| Formula | Space group | Case | Method | Remark | Quadrupole coupling constant C_Q(²⁷Al) [MHz] | Spin density integrated over the atom's Voronoi cell [electrons] |
|---|---|---|---|---|---|---|
| corundum (alumina) | - | aluminum vacancy (V(Al)), charge -1, spin 1, about C1 symmetry, nucleus: Al with 6 O at 1.84 to 1.99 Å, 1.87 Å from the atom with the most spin, mean of 2 alike | DD-PBE0 on HSE06 geometries | - | -2.19 | -0.004 |
| wurtzite aluminum nitride | P6₃mc | aluminum antisite on the nitrogen site (Al(N)), charge +3, spin 1/2, about C1 symmetry, nucleus: Al with 4 N at 1.87 to 1.91 Å, 4.68 Å from the atom with the most spin | PBEsol on HSE06 geometries | this charge is never the stable one | -3.63 | 0.011 |